Computed values

We ran SevenNet-l3i5 (machine-learned potential) on tetragonal AuMgCa$_2$N in P4/mmm, tetragonal and found that its Hill-averaged shear modulus G$_H$ is 31.93 GPa, its Hill-averaged Young's modulus is 81.26 GPa, its C$_{11}$ is 109.1 GPa, its C$_{12}$ is 26.22 GPa, its C$_{13}$ is 34.87 GPa and its C$_{33}$ is 128.2 GPa.
We ran PBEsol on Rb5AgO2Te in P4/mmm and found that its Hill-averaged shear modulus G$_H$ is 9.57 GPa, its Hill-averaged Young's modulus is 25.04 GPa, its C$_{11}$ is 39.29 GPa, its C$_{12}$ is 8.40 GPa and its C$_{13}$ is 13.72 GPa.
When hexagonal VHf$_2$B$_6$ in P6/mmm, hexagonal is calculated with PET-MAD-S 1.6 (machine-learned potential), the Hill-averaged shear modulus G$_H$ is 207.4 GPa, the Hill-averaged Young's modulus is 477.0 GPa, the C$_{11}$ is 524.0 GPa, the C$_{12}$ is 66.95 GPa, the C$_{13}$ is 118.0 GPa and the C$_{33}$ is 397.9 GPa.
When tetragonal GaBAs$_2$ in P$\bar{4}$m2, tetragonal is calculated with MACE-MPA-0 (machine-learned potential), the Hill-averaged shear modulus G$_H$ is 40.05 GPa, the Hill-averaged Young's modulus is 102.9 GPa, the C$_{11}$ is 138.0 GPa, the C$_{12}$ is 27.45 GPa, the C$_{13}$ is 62.65 GPa and the C$_{33}$ is 144.0 GPa.